First-principles data

Calculations on NaCaAgHgAs2 in P21/m with PBEsol yield a bulk modulus K of 55 GPa.
Calculations on Zn3CoTe5 in P21 with r2SCAN+rVV10 yield an atomic volume of 26.4 Å³ per atom.
With r2SCAN, we obtain for HfAgSn2 in C2 a density of 10.24 g/cm³, a decomposition energy ΔE_d (compound minus competing phases) of 38 meV/atom and a DOS(E_F) of 0.37 per eV per atom.
Calculations on Ba10Ni5O17 in Immm with r2SCAN (remark: the magnetic order is undecided) yield a net magnetic moment μ of 0.04 μB per atom.
With r2SCAN, we obtain for Ga4O5 in C2/c a ΔE_f of -1.88 eV atom⁻¹.
With r2SCAN+U, we obtain for MgMn2MoO6 in Ibca a ΔE_f of -2.22 eV atom⁻¹.
Calculations on Pt2CuAl in I4/mmm with r2SCAN yield a density of 14.50 g/cm³, a decomposition energy ΔE_d (compound minus competing phases) of -51 meV/atom, a cohesive energy (E_coh) of 5.47 eV atom⁻¹ and a DOS(E_F) of 0.23 per eV per atom.
With r2SCAN, we obtain for CoRh2 in Pnma a net magnetic moment μ of 1.13 μB per atom.